DFT results

Task: estimate the LDA result for intermetallic BaMn2Sn2 in I4/mmm, No. 139 (remark: doubtful: it includes the strain energy of another functional's geometry).
Answer: heat of formation 0.00 eV/atom

Task: estimate the AM05 result for yttrium ruthenium phosphide (YRu6P4) in P-6m2, No. 187.
Answer: heat of formation -0.84 eV/atom

Task: estimate the LDA result for Sn2HfS3Se3 in P3m1.
Answer: heat of formation -0.77 eV/atom

Task: estimate the r²SCAN result for strontium molybdenum oxide (SrMoO4) in P4/nbm, No. 125.
Answer: heat of formation -2.77 eV/atom
Experiment gives SrMoO4 (I41/a) a formation enthalpy of -370 kcal/mol (298 K).

Q: What does PET-OMAD-S (machine-learned potential) give for LaYIn2Sc4Te4 in I4mm?
A: The heat of formation is -0.72 eV/atom.

Q: What does LDA give for intermetallic BaMgPd2 in R-3m, No. 166?
A: The heat of formation is -0.53 eV/atom.

Task: estimate the r²SCAN result for intermetallic Ag2NiCu in P4/mmm, No. 123.
Answer: heat of formation 0.23 eV/atom

Task: estimate the PBEsol+SOC result for TaZrCN in R3m (remark: doubtful: it includes the strain energy of another functional's geometry).
Answer: heat of formation -1.22 eV/atom

Task: estimate the r²SCAN result for intermetallic RuCoNiAl3 in P4mm, No. 99.
Answer: heat of formation -0.66 eV/atom

Q: What does r²SCAN give for MgO8P2Si in C2/m, No. 12?
A: The heat of formation is -2.63 eV/atom.

Task: estimate the GGA-PBEsol result for ILaN2Th in P2_1/m, No. 11.
Answer: heat of formation -1.77 eV/atom

Q: What does r2SCAN+rVV10 give for lithium strontium copper oxide (LiSr2CuO4) in P4/mmm, No. 123?
A: The heat of formation is -2.21 eV/atom.

Q: What does r2SCAN+D3(BJ) give for In3GaTe4 in R3m?
A: The heat of formation is -0.43 eV/atom.

Task: estimate the r2SCAN+D3(BJ) result for MgAg2SnS4 in I-42m.
Answer: heat of formation -0.71 eV/atom

Q: What does MACE-MPA-0 (machine-learned potential) give for Ba3BeN2Se in P4/mmm, No. 123?
A: The heat of formation is -0.85 eV/atom.

Q: What does r²SCAN give for H6LiNaO6Pt in P3, No. 143 (remark: doubtful: it includes the strain energy of another functional's geometry)?
A: The heat of formation is -1.22 eV/atom.

Task: estimate the HSE06 result for GeSiTa2Ti2 in P4mm, No. 99.
Answer: heat of formation -0.58 eV/atom

Task: estimate the r²SCAN result for K2NbRuO6 in Fm-3m.
Answer: heat of formation -2.09 eV/atom

Task: estimate the HSE06+D3(BJ) result for MoS3TeW in P3m1, No. 156.
Answer: heat of formation -0.77 eV/atom

Q: What does HSE06 give for intermetallic WMoPt4 in P4/mmm, No. 123?
A: The heat of formation is -0.34 eV/atom.

Task: estimate the PET-OMat-S (machine-learned potential) result for rubidium yttrium telluride (RbYTe2) in R3m, No. 160.
Answer: heat of formation -1.40 eV/atom

Task: estimate the HSE06 result for CdSnSe2 in P4/mmm.
Answer: heat of formation -0.48 eV/atom

Task: estimate the LDA result for intermetallic Zr2CrFe3 in R-3m, No. 166 (remark: not the ground state; doubtful: it relaxed to a cell whose proportions differ from the given one's by over 8%).
Answer: heat of formation -0.31 eV/atom

Q: What does PET-OMat-S (machine-learned potential) give for manganese iron cobalt silicide (MnFe2Co3Si6) in C2/m, No. 12?
A: The heat of formation is -0.46 eV/atom.